Formula	Space group	Case	Theory	Remark	Result
Cs₂H₂SiP₄O₁₄ (100)	P1̄	outermost layer HO₂, subsurface O, CsO₃, Cs, 2 P, P, P and 4 O	r²SCAN	-	vertical relaxation of surface oxygen (negative towards the centre of the slab) -0.07 Å; vertical relaxation of surface hydrogen (negative towards the centre of the slab) -0.10 Å
CuRh₂S₃Se	Fd3̄m	configurationally random alloy	r²SCAN	-	E_form -0.55 eV atom⁻¹
orthorhombic disilicon dinitride oxide	-	Niᵢ diffusion, q = +1, unpaired electrons: 1	CCSD(T) embedded in RPA+	The program warned of embedding_open_shell_cut; this method missed its lab check	Em along [0 0 1] 0.19 eV
SrAgBiSe3	P21/m	(100) surface, ending in Ag over Se	r2SCAN+rVV10	-	surface formation energy 0.57 J/m2
LaNiO₂(O₂)	P1̄	(011) slab, outermost layer a half-occupied layer of O, subsurface O and LaNi, from the bulk band edges	r2SCAN+U	-	electron affinity χ 4.59 eV
K₂MgH₄	I4/mmm	Sc_Mg	r2SCAN with HSE06 band edges	-	E(+1/0) - E_VBM 2.89 eV; E_CBM - E(+1/0) 1.62 eV; E(0/−1) - E_VBM 4.33 eV; E_CBM - E(0/−1) 0.19 eV
C₃H₄BN₂Cl₃	P1̄	V_C, Wyckoff 2i, x = 0.3, y = 0.74, z = 0.8, at equilibrium with the decomposition phases	r2SCAN+rVV10 with HSE06 band edges	-	formation energy with the Fermi level at midgap 1.30 eV
inverse spinel magnesium orthostannate	Imma	Hᵢ	HSE	further charges may be stable	E(+1/0) - E_VBM 4.41 eV; E_CBM - E(+1/0) 0.07 eV
RhPtIn4	P4/mmm	(001) surface, ending in half a plane of Pt over 2 In	r²SCAN	-	vertical relaxation of surface platinum (negative towards the centre of the slab) -0.31 Å
Ag₂CdO₄	I4₁/a	C_O, equilibrated with the crystal's decomposition phases	r2SCAN with HSE06 band edges	-	formation energy in the +2 charge state with the Fermi level at the valence band maximum 7.16 eV; formation energy in the +1 charge state with the Fermi level at the valence band maximum 6.35 eV; formation energy in the 0 charge state with the Fermi level at the valence band maximum 8.08 eV; formation energy in the -1 charge state with the Fermi level at the valence band maximum 10.00 eV; formation energy in the -2 charge state with the Fermi level at the valence band maximum 12.71 eV
C54 titanium digermanide	-	ruthenium dissolved at low concentration	r²SCAN	it replaces Ti	solution enthalpy at the solid solubility limit 0.92 eV; volume change -4.2 Å³ per solute atom
α-quartz germania	-	nearest-neighbor Y_Ge–N_O pair	PBE0	N_O–Y_Ge(+3) can rearrange into a lower defect; N_O–Y_Ge(+3) may not be converged; N_O–Y_Ge can rearrange into a lower defect; the host may rearrange around N_O–Y_Ge(+2); a lower state of N_O–Y_Ge(+3) may be missing	E(+3/+2) - E_VBM 0.53 eV
6H-zinc sulphide	-	P_S, Wyckoff position 2b at (1/3, 2/3, 0.29)	HSE	further charges may be stable	zero-phonon line for electron capture in charge state 0 2.53 eV; Franck–Condon shift for electron capture at charge 0 0.48 eV; average phonon energy for electron capture in charge state 0 33 meV; HR factor S, lower limit (e⁻ capture, charge state 0) 14.3; classical energy barrier to non-radiative electron capture by the defect in charge state 0 2.20 eV; luminescence peak if a centre of charge 0 captures an electron radiatively 2.05 eV
ErSF	P4/nmm	(001) surface, ending in S over Er, from the bulk band edges	r²SCAN	4f levels left out	IP 6.93 eV
rock-salt scandium monoselenide	Fm3̄m	neutral V_Se, Se-rich conditions	r²SCAN	-	E_f (unrelaxed) 4.17 eV; change in net magnetisation 0.0 μB
RbLiHfS₃	Cmcm	N_S, 8f site, fractional coordinates 0, 0.38, 0.54	DD-RSH-CAM	-	E(+2/+1) - E_VBM 0.91 eV; E_CBM - E(+2/+1) 2.21 eV; E(+1/−1) - E_VBM 1.34 eV; E_CBM - E(+1/−1) 1.79 eV
A15 Nb3Al	Pm-3n	(100) surface, ending in half a plane of Nb over Nb2Al	r²SCAN	-	vertical relaxation of surface niobium (negative towards the centre of the slab) -0.11 Å
half-Heusler ZrCoBi	-	Sn_Bi, at the defect's most favorable μ limit	r2SCAN with HSE06 band edges	-	formation energy with the Fermi level at midgap -0.19 eV
HgBeS₂	I4̄2d	Ni_Hg, at the defect's most favorable μ limit	r2SCAN with HSE06 band edges	further charges may be stable	formation energy in the +2 charge state with the Fermi level at the valence band maximum 0.77 eV; formation energy in the +1 charge state with the Fermi level at the valence band maximum 0.19 eV; formation energy in the 0 charge state with the Fermi level at the valence band maximum 0.44 eV; formation energy in the -1 charge state with the Fermi level at the valence band maximum 2.36 eV; formation energy in the -2 charge state with the Fermi level at the valence band maximum 5.56 eV
cubic diamond (carbon)	-	nearest-neighbor S_C–O_C pair	HSE	O_C–S_C(0) has rearranged away from the named sites	E(+1/0) - E_VBM 1.85 eV; E_CBM - E(+1/0) 3.45 eV
molybdenum	-	Cᵢ diffusion	r²SCAN	-	three-dimensional migration energy 1.31 eV
NiCo₂O₆	Cmce	-	HSE	-	calculated single-layer band gap 2.54 eV
magnesium metaborate (110)	C2/c	outermost layer O, subsurface B, from the bulk band edges	r²SCAN	-	IP 7.81 eV
MgCdZn₂Se₄	I4̄2m	Li_Mg	DD-RSH-CAM	further charges may be stable	E(+1/−1) - E_VBM 0.63 eV; E_CBM - E(+1/−1) 2.45 eV